Relaxed structures from a DFT study of these cases:
- Ag on Nb's site in Nb2N (P-31m)
- Ag on N's site in Nb2N (P-31m)
- interstitial Ag in Nb2N (P-31m)
- dissolved Ag in Nb2N (P-31m)
- Ag migration by the interstitial mechanism in Nb2N (P-31m)
- Ag migration by the vacancy mechanism in Nb2N (P-31m)

They can include metastable forms and reference structures, such as a clean host or a free molecule. Learned potentials proposed many of the starting structures, and made any amorphous part.

The perfect supercell (36 N and 72 Nb atoms), relaxed in r2SCAN:
108
Lattice="-10.6072 0 -4.9768 -5.3036 9.1861 4.9768 5.3036 9.1861 -4.9768" pbc="T T T"
Nb -6.195 7.651 -8.719
Nb -3.538 9.185 -8.719
Nb -6.195 10.719 -8.719
N -5.309 6.123 -7.465
N -2.658 7.654 -7.465
N -2.658 10.716 -7.465
N -5.309 12.247 -7.465
Nb -7.075 6.126 -6.211
Nb -4.424 7.651 -6.211
Nb -7.081 9.185 -6.211
Nb -1.777 9.185 -6.211
Nb -4.424 10.72 -6.21
Nb -7.075 12.244 -6.211
N -7.961 4.592 -4.976
N -2.658 4.592 -4.977
N -5.309 9.185 -4.976
N -0.006 9.185 -4.976
N 5.298 9.185 -4.977
N -7.961 13.778 -4.976
N -2.658 13.778 -4.976
Nb -6.195 1.533 -3.742
Nb -8.847 3.058 -3.742
Nb -3.543 3.058 -3.743
Nb -11.493 4.592 -3.742
Nb -6.19 4.592 -3.742
Nb -0.886 4.592 -3.742
Nb -8.847 6.126 -3.742
Nb -3.543 6.126 -3.743
Nb 1.76 6.127 -3.743
Nb -11.499 7.651 -3.742
Nb -6.195 7.651 -3.742
Nb -0.892 7.651 -3.742
Nb -8.841 9.185 -3.742
Nb -3.538 9.185 -3.742
Nb 1.766 9.185 -3.743
Nb -11.499 10.719 -3.742
Nb -6.195 10.719 -3.742
Nb -0.892 10.719 -3.742
Nb -8.847 12.244 -3.742
Nb -3.543 12.244 -3.742
Nb 1.76 12.244 -3.742
Nb -11.493 13.778 -3.742
Nb -6.19 13.778 -3.742
Nb -0.886 13.778 -3.742
Nb -8.847 15.312 -3.742
Nb -3.543 15.312 -3.742
Nb -6.195 16.837 -3.742
N -2.658 1.53 -2.488
N -5.309 3.061 -2.488
N -0.006 3.061 -2.488
N -10.613 6.123 -2.488
N -5.309 6.123 -2.488
N -0.006 6.123 -2.488
N -7.961 7.654 -2.488
N -2.658 7.654 -2.488
N 2.646 7.654 -2.488
N -7.961 10.716 -2.488
N -2.658 10.716 -2.488
N 2.646 10.716 -2.488
N -10.613 12.247 -2.488
N -5.309 12.247 -2.488
N -0.006 12.247 -2.488
N -5.309 15.309 -2.488
N -0.006 15.309 -2.488
N -2.658 16.84 -2.488
Nb -4.424 1.533 -1.234
Nb -7.075 3.058 -1.234
Nb -1.772 3.058 -1.234
Nb -9.733 4.592 -1.234
Nb -4.429 4.592 -1.234
Nb 0.874 4.592 -1.234
Nb -12.379 6.126 -1.234
Nb -7.075 6.126 -1.234
Nb -1.772 6.126 -1.234
Nb -9.727 7.651 -1.234
Nb -4.424 7.651 -1.234
Nb 0.88 7.651 -1.234
Nb -12.385 9.185 -1.234
Nb -7.081 9.185 -1.234
Nb -1.778 9.185 -1.234
Nb -9.727 10.72 -1.234
Nb -4.424 10.72 -1.234
Nb 0.88 10.72 -1.234
Nb -12.379 12.244 -1.234
Nb -7.075 12.244 -1.234
Nb -1.772 12.244 -1.234
Nb -9.733 13.778 -1.234
Nb -4.429 13.778 -1.234
Nb 0.874 13.778 -1.234
Nb -7.075 15.312 -1.234
Nb -1.772 15.312 -1.234
Nb -4.424 16.837 -1.234
N -2.658 4.592 0
N -10.613 9.185 0
N -5.309 9.185 0
N -0.006 9.185 0
N -2.658 13.778 0
Nb -3.543 6.126 1.234
Nb -6.195 7.651 1.234
Nb -8.841 9.185 1.234
Nb -3.538 9.185 1.234
Nb -6.195 10.72 1.234
Nb -3.543 12.244 1.234
N -2.658 7.654 2.489
N -2.658 10.716 2.489
Nb -4.424 7.651 3.743
Nb -7.081 9.185 3.743
Nb -4.424 10.72 3.743
